DFT results

| Formula | Symmetry | Method | D(E) averaged from about 0.4 eV below to about 0.4 eV above EF [states/eV per atom] |
|---|---|---|---|
| Mo3V2 | Fmmm, #69 | BEEF-vdW | 0.691 |